First-principles data

With DFT (LDA), we obtain for a sheet of Al3GaTe2SeS (remark: doubtful: it includes the strain energy of another functional's geometry) a ΔE_mix vs. isostructural 2D Al4Te2SeS and 2D Ga4Te2SeS of 13.24 meV atom⁻¹.